gallium nitride (GaN), complex of a nitrogen self-interstitial and substitutional boron on the gallium site, charge -1, Cs symmetry, atom: the defect's N, with 1 B, 1 N and 1 Ga as neighbours; r2SCAN meta-GGA; highest local vibrational mode (LVM) frequency with only this atom allowed to move: 1001 cm^-1; second-highest vibrational wavenumber from the single-atom partial Hessian (all other atoms frozen): 724 cm^-1; Einstein wavenumber along the softest principal axis (all other atoms fixed): 266 cm^-1
gallium antimonide (GaSb), complex of hydrogen at an interstitial site and an antimony vacancy defect, charge 0, Cs symmetry, atom: the defect's H, with 1 Ga as neighbours; r2SCAN meta-GGA; highest local vibrational mode (LVM) frequency with only this atom allowed to move: 1811 cm^-1; second-highest vibrational wavenumber from the single-atom partial Hessian (all other atoms frozen): 478 cm^-1; Einstein wavenumber along the softest principal axis (all other atoms fixed): 473 cm^-1